DFT results

[r2SCAN molecular dynamics] slab of Si0.5Ge0.5(100)-(2×1) with each dimer atom capped by a single H and HCl subsequently added at an areal density of 2.4 nm⁻², recoil ejection of GeH2 from the surface, kick along the outward normal to the group GeH2 as a whole, which has 2 Ge-Ge bonds to the surface and whose Ge lies 3.11 Å below the highest atom, 1.22 nm² cell at 0 K, one trajectory after a recoil of 5.174 eV: maximum restoring force on GeH2 = 3.23 eV/Å, GeH2 displacement along the outward normal at peak force = 0.910 Å, GeH2 desorption angle, measured from the normal as it comes clear = 9 degrees, lateral center-of-mass kinetic energy of GeH2 upon detachment from the surface = 0.01 eV, E_kin (rot. + vib.) of the outgoing GeH2 as it escapes the surface = 0.07 eV, kinetic energy E_k of the slab as the GeH2 comes free of the surface = 0.79 eV
[B3LYP-D4/C-PCM] aqueous cleavage of the Si-O bond of Si(OH)2-O in the ring Si(OH)2O(SiH2O) (a cluster model of strained SiO2) by F⁻, 3 further explicit waters, etchant at 1 mol/L, associative path (remark: this method missed its lab check): free energy difference at 25 °C between the two points that fix the ωB97M-V barrier (upper minus lower) = 23.6 kJ mol⁻¹
[LAK on r2SCAN geometries] In-Ga-Zn oxide (amorphous, 1:3:6 metal atomic ratio), Zn atom (bonded to 4 O; 2.69 Å from the defect) at interstitial H (charge +1; as a hydroxyl; nearest metals Zn at 2.4 Å, Zn at 2.5 Å, Zn at 2.7 Å, Ga at 2.9 Å and In at 2.9 Å) (remark: such values missed their lab check; a learned potential made the glass; the sign means little, as η is near 1): ⁶⁷Zn quadrupolar coupling constant C_Q = 13.0 MHz
[rev-vdW-DF2//r2SCAN+rVV10] bare NiAl(110), MoCl5 adsorbed, 0.92 nm² cell (remark: not checked against measurements): adsorption energy for molecular (undissociated) adsorption, negative if favourable = -3.08 eV
[r2SCAN+rVV10] pristine monoclinic HfO2(-111) slab after adding 5.3 HBr per nm² as adsorbate, 1.31 nm² cell (remark: a rebuilt layer, which a real surface needn't reach; from a provisional projection): mean ICOHP per H–O bond, added H with 1 O neighbours = -8.80 eV, mean ICOBI per H–O bond, added H with 1 O neighbors = 0.72
[ωB97M-V//ωB97X-D3(BJ)] the gas-phase ion-pair formation e⁻ + TaH2F3 → TaHF3⁺ + H⁻ + e⁻ (remark: not checked against measurements): thermochemical threshold at 0 K = 9.70 eV
[RPBE-D3//r2SCAN+rVV10] TiCl4 adsorbed on bare zinc-blende ZnS(110), coverage 0.82 per nm², intact (remark: the same calculation in r2SCAN+rVV10 missed its lab check): adsorption energy, defined as E(adsorbate/surface) − E(surface) − E(free adsorbate) = -0.48 eV
[rev-vdW-DF2] the reaction RhCp(CO)2* → RhCp(CO)* + CO* on Rh(211) (remark: this method missed its lab check; a bond is so stretched that an adsorbate may be little more than its pieces; a lower path, on which other bonds change too, may exist; the barrier may be far too high, as the path may not begin at the reactant's lowest pose; it probably has a faster way to split): activation energy from the adsorbed reactant = 0.73 eV